Compound  Symmetry  System  Method  Remark  Result
zincblende Ge0.5Si0.5  F-43m, cubic  Al_{i}, ordered host, defect in charge state +1, excluding free-carrier scattering  HSE06 (partly with r2SCAN force constants) + T-matrix and Boltzmann transport  the same calculation in r2SCAN missed its lab check on dopants that give free carriers; from a small supercell, whose images affect the defect strongly; the real, disordered material conducts heat much less well  κ_ph (T = 300 K, n_def = 1 × 10¹⁷ cm⁻³) 133 W m⁻¹ K⁻¹; phononic thermal conductivity at room temperature with 1 × 10¹⁸ defects per cubic centimeter 131 W m⁻¹ K⁻¹; phonon contribution to the thermal conductivity at room temperature with 1 × 10¹⁹ defects per cm³ 118 W m⁻¹ K⁻¹; lattice thermal conductivity κ_L (300 K, 1e20 defects/cm³) 73.5 W m⁻¹ K⁻¹; 300 K lattice thermal conductivity at a defect density of 1E21 cm-3 31.0 W m⁻¹ K⁻¹
β-Si3N4  P6_3/m, hexagonal  In_{Si}, charge state -1, free-carrier scattering neglected, defect concentration 1 × 10²⁰ cm⁻³  PBEsol (partly with r2SCAN force constants) + T-matrix and Boltzmann transport  the same calculation in r2SCAN missed its lab check on dopants that give free carriers; the defect's scattering is probably a little low; may not be converged in the phonon mesh; this method makes the pure crystal's conductivity far too high  κ_lat perpendicular to c at room temperature 41.8 W m⁻¹ K⁻¹; κ_L ∥ c at room temperature 75.9 W m⁻¹ K⁻¹
zincblende GaP  F-43m, cubic  Si_{i}, defects of charge +2, ignoring scattering from mobile carriers  PBEsol (partly with r2SCAN force constants) + T-matrix and Boltzmann transport  the same calculation in r2SCAN missed its lab check on dopants that give free carriers; the defect's scattering is probably a little low; from a small supercell, whose images affect the defect strongly  κ_ph (T = 300 K, n_def = 1 × 10¹⁷ cm⁻³) 96.8 W m⁻¹ K⁻¹; phononic thermal conductivity at room temperature with 1 × 10¹⁸ defects per cubic centimeter 95.2 W m⁻¹ K⁻¹; phonon contribution to the thermal conductivity at room temperature with 1 × 10¹⁹ defects per cm³ 83.5 W m⁻¹ K⁻¹; lattice thermal conductivity κ_L (300 K, 1e20 defects/cm³) 49.1 W m⁻¹ K⁻¹; 300 K lattice thermal conductivity at a defect density of 1E21 cm-3 22.3 W m⁻¹ K⁻¹
B4 ZnO  -  P_{O}, charge state 0, 1 unpaired electron, defect density 1e20 cm⁻³, isotropic average  PBEsol (partly with r2SCAN force constants) + T-matrix and Boltzmann transport  the same calculation in r2SCAN missed its lab check; leaves out scattering by the defect's spin or reorientation; the change in the bonds probably reaches beyond the atoms calculated; sensitive to a small gap between the defect's levels  κ_lat at room temperature with boundary scattering (L = 20 nm) 8.36 W m⁻¹ K⁻¹; κ_lat at room temperature with boundary scattering (L = 100 nm) 14.2 W m⁻¹ K⁻¹; κ_lat at room temperature with boundary scattering (L = 1000 nm) 20.8 W m⁻¹ K⁻¹
wurtzite BeO  P63mc  Sb on Be's site, charge +1, no free-carrier scattering, 1e20 defects/cm³  r2SCAN + T-matrix and Boltzmann transport  this method missed its lab check on dopants that give free carriers; the defect's scattering is probably a little low  κ_lat perpendicular to c at room temperature 104 W m⁻¹ K⁻¹; κ_L ∥ c at room temperature 111 W m⁻¹ K⁻¹
4H-SiC  -  Li_{i}, 4H structure, charge state +1, electron-phonon scattering not included, defect density 1e20 cm^-3  HSE06 (partly with r2SCAN force constants) + T-matrix and Boltzmann transport  the same calculation in r2SCAN missed its lab check on dopants that give free carriers; the defect's scattering is probably a little low  κ_lat perpendicular to c at room temperature 404 W m⁻¹ K⁻¹; κ_L ∥ c at room temperature 344 W m⁻¹ K⁻¹
diamond cubic Si  Fd-3m  Au on Si's site, charge -1, no free-carrier scattering, 1e20 defects/cm³  r2SCAN + T-matrix and Boltzmann transport  this method missed its lab check on dopants that give free carriers; rough, as its electronic state depends on the k-points; sensitive to a small gap between the defect's levels  κ_lat at room temperature with boundary scattering (L = 20 nm) 11.8 W m⁻¹ K⁻¹; κ_lat at room temperature with boundary scattering (L = 100 nm) 20.0 W m⁻¹ K⁻¹; κ_lat at room temperature with boundary scattering (L = 1000 nm) 26.1 W m⁻¹ K⁻¹
ZnInGaO4  R3m, rhombohedral  Ca_{Zn}, modeled as ordered, uncharged defects at 1E20/cm³  HSE06 (partly with r2SCAN force constants) + T-matrix and Boltzmann transport  the same calculation in r2SCAN missed its lab check; the real, disordered material conducts heat much less well  κ_lat perpendicular to c at room temperature 25.5 W m⁻¹ K⁻¹; κ_L ∥ c at room temperature 18.3 W m⁻¹ K⁻¹
diamond-cubic Ge  -  Mg_{Ge}, charge state -2, free-carrier scattering neglected, defect concentration 1 × 10²⁰ cm⁻³  PBEsol (partly with r2SCAN force constants) + T-matrix and Boltzmann transport  the same calculation in r2SCAN missed its lab check on dopants that give free carriers; the host's gap nearly or wholly closes in this functional; sensitive to a small gap between the defect's levels  κ_lat at room temperature with the defects modeled as pure mass disorder 45.5 W m⁻¹ K⁻¹; lattice thermal conductivity at room temperature with defect scattering from force-constant changes only 27.9 W m⁻¹ K⁻¹
MgO  Fm-3m  Sn on Mg's site, neutral  HSE06 (partly with r2SCAN force constants) + T-matrix and Boltzmann transport  the same calculation in r2SCAN missed its lab check  κ_ph (T = 300 K, n_def = 1 × 10¹⁷ cm⁻³) 54.8 W m⁻¹ K⁻¹; phononic thermal conductivity at room temperature with 1 × 10¹⁸ defects per cubic centimeter 54.4 W m⁻¹ K⁻¹; phonon contribution to the thermal conductivity at room temperature with 1 × 10¹⁹ defects per cm³ 51.1 W m⁻¹ K⁻¹; lattice thermal conductivity κ_L (300 K, 1e20 defects/cm³) 36.3 W m⁻¹ K⁻¹; 300 K lattice thermal conductivity at a defect density of 1E21 cm-3 14.6 W m⁻¹ K⁻¹
β-Ga2O3  -  N_{O}, 3-fold O site (bonded to 2 tetrahedral Ga), q = +1, off-site N, without phonon–carrier scattering, defect density 1e20 cm⁻³, lattice constants a > c > b  PBEsol (partly with r2SCAN force constants) + T-matrix and Boltzmann transport  the same calculation in r2SCAN missed its lab check on dopants that give free carriers; the defect's scattering is probably a little low  κ_L along a at room temperature 11.7 W m⁻¹ K⁻¹; lattice thermal conductivity along the b axis at room temperature 18.7 W m⁻¹ K⁻¹; lattice thermal conductivity κ_L along c* at room temperature 15.1 W m⁻¹ K⁻¹
zincblende AlP  F-43m, cubic  Sn_{P}, charge state -1, free-carrier scattering neglected, defect concentration 1 × 10²⁰ cm⁻³  HSE06 (partly with r2SCAN force constants) + T-matrix and Boltzmann transport  the same calculation in r2SCAN missed its lab check on dopants that give free carriers; the defect's scattering is probably a little low  κ_lat at room temperature with boundary scattering (L = 20 nm) 10.4 W m⁻¹ K⁻¹; κ_lat at room temperature with boundary scattering (L = 100 nm) 19.6 W m⁻¹ K⁻¹; κ_lat at room temperature with boundary scattering (L = 1000 nm) 29.9 W m⁻¹ K⁻¹
zinc-blende InP  F-43m  Au on In's site, neutral, 2 unpaired electrons, 1e20 defects/cm³  HSE06 (partly with r2SCAN force constants) + T-matrix and Boltzmann transport  the same calculation in r2SCAN missed its lab check; leaves out scattering by the defect's spin or reorientation; from a small supercell, whose images affect the defect strongly  κ_lat at room temperature with the defects modeled as pure mass disorder 34.0 W m⁻¹ K⁻¹; lattice thermal conductivity at room temperature with defect scattering from force-constant changes only 14.3 W m⁻¹ K⁻¹
wurtzite AlN  -  H_{i}, charge state -1, free-carrier scattering neglected, defect concentration 1 × 10²⁰ cm⁻³  PBEsol (partly with r2SCAN force constants) + T-matrix and Boltzmann transport  the same calculation in r2SCAN missed its lab check on dopants that give free carriers; the defect's scattering is probably a little low  κ_lat perpendicular to c at room temperature 243 W m⁻¹ K⁻¹; κ_L ∥ c at room temperature 232 W m⁻¹ K⁻¹
diamond (C)  -  Na_{C}, charge state 0, 3 unpaired spins, defect concentration 1e20 cm⁻³  PBEsol (partly with r2SCAN force constants) + T-matrix and Boltzmann transport  the same calculation in r2SCAN missed its lab check; leaves out scattering by the defect's spin or reorientation; from a small supercell, whose images affect the defect strongly; rough, as a distortion around the defect is nearly unstable  κ_lat at room temperature with the defects modeled as pure mass disorder 1310 W m⁻¹ K⁻¹; lattice thermal conductivity at room temperature with defect scattering from force-constant changes only 584 W m⁻¹ K⁻¹
B3 AlSb  -  Ge_{Sb}, charge state -1, free-carrier scattering neglected, defect concentration 1 × 10²⁰ cm⁻³  HSE06 (partly with r2SCAN force constants) + T-matrix and Boltzmann transport  the same calculation in r2SCAN missed its lab check on dopants that give free carriers; the defect's scattering is probably a little low  lattice thermal conductivity at room temperature with defect scattering from force-constant changes only 60.5 W m⁻¹ K⁻¹
wurtzite GaN  -  P_{N}, defect charge q = 0, n_def = 1 × 10^20 cm^-3, orientation-averaged  PBEsol (partly with r2SCAN force constants) + T-matrix and Boltzmann transport  the same calculation in r2SCAN missed its lab check  κ_lat at room temperature with the defects modeled as pure mass disorder 217 W m⁻¹ K⁻¹; lattice thermal conductivity at room temperature with defect scattering from force-constant changes only 157 W m⁻¹ K⁻¹
zincblende InAs  F-43m, cubic  H_{i}, defects of charge +1, ignoring scattering from mobile carriers  r2SCAN + T-matrix and Boltzmann transport  this method missed its lab check on dopants that give free carriers; the defect's scattering is probably a little low; the host's gap nearly or wholly closes in this functional; rough, as an atom is too loosely held to be harmonic  κ_ph (T = 300 K, n_def = 1 × 10¹⁷ cm⁻³) 24.1 W m⁻¹ K⁻¹; phononic thermal conductivity at room temperature with 1 × 10¹⁸ defects per cubic centimeter 23.6 W m⁻¹ K⁻¹; phonon contribution to the thermal conductivity at room temperature with 1 × 10¹⁹ defects per cm³ 20.3 W m⁻¹ K⁻¹; lattice thermal conductivity κ_L (300 K, 1e20 defects/cm³) 12.4 W m⁻¹ K⁻¹; 300 K lattice thermal conductivity at a defect density of 1E21 cm-3 5.54 W m⁻¹ K⁻¹
zincblende BP  F-43m, cubic  Y_{B}, charge q = 0, with off-site relaxation of Y, n_def = 1×10²⁰ cm⁻³  r2SCAN + T-matrix and Boltzmann transport  this method missed its lab check; may not be converged in the phonon mesh  κ_lat at room temperature with boundary scattering (L = 20 nm) 23.8 W m⁻¹ K⁻¹; κ_lat at room temperature with boundary scattering (L = 100 nm) 46.4 W m⁻¹ K⁻¹; κ_lat at room temperature with boundary scattering (L = 1000 nm) 67.6 W m⁻¹ K⁻¹
zincblende GaAs  -  C_{Ga}, defects of charge -1, ignoring scattering from mobile carriers  PBEsol (partly with r2SCAN force constants) + T-matrix and Boltzmann transport  the same calculation in r2SCAN missed its lab check on dopants that give free carriers; the defect's scattering is probably a little low; from a small supercell, whose images affect the defect strongly; the force constants are rough  κ_ph (T = 300 K, n_def = 1 × 10¹⁷ cm⁻³) 35.9 W m⁻¹ K⁻¹; phononic thermal conductivity at room temperature with 1 × 10¹⁸ defects per cubic centimeter 35.7 W m⁻¹ K⁻¹; phonon contribution to the thermal conductivity at room temperature with 1 × 10¹⁹ defects per cm³ 33.5 W m⁻¹ K⁻¹; lattice thermal conductivity κ_L (300 K, 1e20 defects/cm³) 23.0 W m⁻¹ K⁻¹; 300 K lattice thermal conductivity at a defect density of 1E21 cm-3 9.39 W m⁻¹ K⁻¹
bixbyite In2O3  Ia-3, cubic  Nb_{In}, In position of site symmetry C2, defect charge +2, defect density 1E20/cm³, electron-phonon scattering not included  r2SCAN + T-matrix and Boltzmann transport  this method missed its lab check on dopants that give free carriers  κ_lat at room temperature with the defects modeled as pure mass disorder 13.4 W m⁻¹ K⁻¹
cubic BAs  F-43m, cubic  O_{i}, electrically neutral  HSE06 (partly with r2SCAN force constants) + T-matrix and Boltzmann transport  the same calculation in r2SCAN missed its lab check; from a small supercell, whose images affect the defect strongly; rough, as an atom is too loosely held to be harmonic  κ_ph (T = 300 K, n_def = 1 × 10¹⁷ cm⁻³) 1600 W m⁻¹ K⁻¹; phononic thermal conductivity at room temperature with 1 × 10¹⁸ defects per cubic centimeter 1440 W m⁻¹ K⁻¹; phonon contribution to the thermal conductivity at room temperature with 1 × 10¹⁹ defects per cm³ 778 W m⁻¹ K⁻¹; lattice thermal conductivity κ_L (300 K, 1e20 defects/cm³) 227 W m⁻¹ K⁻¹; 300 K lattice thermal conductivity at a defect density of 1E21 cm-3 81.4 W m⁻¹ K⁻¹
baddeleyite-type HfO2  -  Fe_{i}, orientation-averaged, defect charge +3, spin moment 3 μ_B, concentration 1·10²⁰ cm⁻³, neglecting scattering by free electrons and holes  r2SCAN + T-matrix and Boltzmann transport  this method missed its lab check on dopants that give free carriers; the defect's scattering is probably a little low; leaves out scattering by the defect's spin or reorientation; the host's anharmonic force constants fit less well than usual  κ_lat at room temperature with boundary scattering (L = 20 nm) 4.48 W m⁻¹ K⁻¹; κ_lat at room temperature with boundary scattering (L = 100 nm) 6.61 W m⁻¹ K⁻¹; κ_lat at room temperature with boundary scattering (L = 1000 nm) 9.06 W m⁻¹ K⁻¹
rutile SnO2  P42/mnm  Sb on Sn's site, charge +1, no free-carrier scattering, 1e20 defects/cm³  r2SCAN + T-matrix and Boltzmann transport  this method missed its lab check on dopants that give free carriers; the defect's scattering is probably a little low  κ_lat perpendicular to c at room temperature 39.1 W m⁻¹ K⁻¹; κ_L ∥ c at room temperature 57.6 W m⁻¹ K⁻¹